DFT results

Calculations on the elementary step NH<sub>2</sub>NH* + * → NH<sub>2</sub>* + NH* on Rh(211) with non-spin-polarized r2SCAN+rVV10//rev-vdW-DF2 (remark: the same calculation in rev-vdW-DF2 missed its lab check; these minima needn't be the lowest) yield a forward reaction barrier relative to the local minimum directly before the TS of 0.722 eV and an E<sub>a</sub>,rev from the local minimum directly following the TS of 0.539 eV.
Calculations on the reaction Ti(CH3)2(Cp)* → Ti(CH3)(Cp)* + CH3* on C49-TiSi2(021) with non-spin-polarized r2SCAN+rVV10//rev-vdW-DF2 in VASP (remark: the same calculation in rev-vdW-DF2 missed its lab check; these minima needn't be the lowest) yield a forward reaction barrier relative to the local minimum directly before the TS of 0.271 eV and an E<sub>a</sub>,rev from the local minimum directly following the TS of 0.670 eV.
Calculations on cyclo[CH<sub>2</sub>CH<sub>2</sub>CH<sub>2</sub>CHCH]* → cyclo[CH<sub>2</sub>CH<sub>2</sub>CHCHCH]* + H* on Cu(111) with non-spin-polarized r2SCAN+rVV10//rev-vdW-DF2 (remark: the same calculation in rev-vdW-DF2 missed its lab check; these minima needn't be the lowest) yield a forward reaction barrier relative to the local minimum directly before the TS of 1.096 eV and an E<sub>a</sub>,rev from the local minimum directly following the TS of 0.402 eV.
Calculations on the reaction CHC* → C2* + H* on Al3Sc(111) with non-spin-polarized r2SCAN+rVV10//rev-vdW-DF2 in VASP (remark: the same calculation in rev-vdW-DF2 missed its lab check; these minima needn't be the lowest) yield a forward reaction barrier relative to the local minimum directly before the TS of 0.790 eV and an E<sub>a</sub>,rev from the local minimum directly following the TS of 1.035 eV.
With non-spin-polarized r2SCAN+rVV10//rev-vdW-DF2, we obtain for the elementary step CH<sub>3</sub>C(C)CH* + O* → CH<sub>2</sub>C(C)CH* + OH* on Ru(10-15) (remark: the same calculation in rev-vdW-DF2 missed its lab check; these minima needn't be the lowest) a forward reaction barrier relative to the local minimum directly before the TS of 1.044 eV and an E<sub>a</sub>,rev from the local minimum directly following the TS of 0.406 eV.
With non-spin-polarized r2SCAN+rVV10//rev-vdW-DF2, we obtain for the reaction CH2NH2* → CHNH2* + H* on NiAl(110) (remark: the same calculation in rev-vdW-DF2 missed its lab check; these minima needn't be the lowest) a forward reaction barrier relative to the local minimum directly before the TS of 0.602 eV and an E<sub>a</sub>,rev from the local minimum directly following the TS of 0.402 eV.
With non-spin-polarized r2SCAN+rVV10//rev-vdW-DF2 in VASP, we obtain for splitting of CH<sub>3</sub>CHCHC* into CH<sub>2</sub>CHCHC* and H* on the IrAl(110) facet (remark: the same calculation in rev-vdW-DF2 missed its lab check; these minima needn't be the lowest) a forward reaction barrier relative to the local minimum directly before the TS of 0.555 eV and an E<sub>a</sub>,rev from the local minimum directly following the TS of 0.678 eV.
Calculations on *CH<sub>3</sub>C(O)CHCCH → *CH<sub>3</sub>CCHCCH + *O over Mo(321) with non-spin-polarized r2SCAN+rVV10//rev-vdW-DF2 in VASP (remark: the same calculation in rev-vdW-DF2 missed its lab check; these minima needn't be the lowest) yield a forward reaction barrier relative to the local minimum directly before the TS of 0.103 eV and an E<sub>a</sub>,rev from the local minimum directly following the TS of 0.760 eV.
Calculations on splitting of Al(CH<sub>3</sub>)<sub>2</sub>Br* into Al(CH<sub>3</sub>)<sub>2</sub>* and Br* on the Al<sub>3</sub>Ta(110) facet with non-spin-polarized r2SCAN+rVV10//rev-vdW-DF2 (remark: the same calculation in rev-vdW-DF2 missed its lab check; these minima needn't be the lowest) yield a forward reaction barrier relative to the local minimum directly before the TS of 0.133 eV and an E<sub>a</sub>,rev from the local minimum directly following the TS of 0.061 eV.
With non-spin-polarized r2SCAN+rVV10//rev-vdW-DF2, we obtain for splitting of SiH<sub>2</sub>F* into SiHF* and H* on the Mo<sub>3</sub>Si(110) facet (remark: the same calculation in rev-vdW-DF2 missed its lab check; these minima needn't be the lowest) a forward reaction barrier relative to the local minimum directly before the TS of 0.122 eV and an E<sub>a</sub>,rev from the local minimum directly following the TS of 0.037 eV.
With non-spin-polarized r2SCAN+rVV10//rev-vdW-DF2 in VASP, we obtain for the reaction Al(CH3)2ClF* → Al(CH3)2F* + Cl* on Al3Ti(110) (remark: the same calculation in rev-vdW-DF2 missed its lab check; these minima needn't be the lowest) a forward reaction barrier relative to the local minimum directly before the TS of 0.145 eV and an E<sub>a</sub>,rev from the local minimum directly following the TS of 0.210 eV.
With non-spin-polarized r2SCAN+rVV10//rev-vdW-DF2, we obtain for the reaction SiH3OC(CH3)(CHC(CH3)(O))* → SiH2OC(CH3)(CHC(CH3)(O))* + H* on NiSi(111) (remark: the same calculation in rev-vdW-DF2 missed its lab check; these minima needn't be the lowest) a forward reaction barrier relative to the local minimum directly before the TS of 0.165 eV and an E<sub>a</sub>,rev from the local minimum directly following the TS of 0.015 eV.
Calculations on the reaction CCN* → CN* + C* on MnP-type RhSi(011) with non-spin-polarized r2SCAN+rVV10//rev-vdW-DF2 (remark: the same calculation in rev-vdW-DF2 missed its lab check; these minima needn't be the lowest) yield a forward reaction barrier relative to the local minimum directly before the TS of 2.011 eV and an E<sub>a</sub>,rev from the local minimum directly following the TS of 0.533 eV.
Calculations on the reaction CH3C(CH2)CH3* → CH3C(CH2)CH2* + H* on CsCl-type RuSi(110) with non-spin-polarized r2SCAN+rVV10//rev-vdW-DF2 (remark: the same calculation in rev-vdW-DF2 missed its lab check; these minima needn't be the lowest) yield a forward reaction barrier relative to the local minimum directly before the TS of 0.877 eV and an E<sub>a</sub>,rev from the local minimum directly following the TS of 0.230 eV.
With non-spin-polarized r2SCAN+rVV10//rev-vdW-DF2, we obtain for *CH<sub>3</sub>C(O)CC(CH<sub>2</sub>)O → *CH<sub>3</sub>C(O)CC(CH)O + *H over Ir(211) (remark: the same calculation in rev-vdW-DF2 missed its lab check; these minima needn't be the lowest) a forward reaction barrier relative to the local minimum directly before the TS of 0.037 eV and an E<sub>a</sub>,rev from the local minimum directly following the TS of 0.632 eV.